First-principles data

LaHfNO2 (I212121), at 2.5 GPa by r²SCAN -> enthalpy relative to the Pmma phase -113.5 meV atom⁻¹
NaHg (Pm-3m), at 4 GPa by LDA (remark: doubtful: it includes the strain energy of another functional's geometry) -> enthalpy relative to the Pmma phase 24.63 meV atom⁻¹